Computed values

Task: estimate the r2SCAN+U result for Li4Ti5O12 in C2/c.
Answer: r2SCAN+U four-phonon scattering fraction for heat-carrying modes at 300 K 14.88 %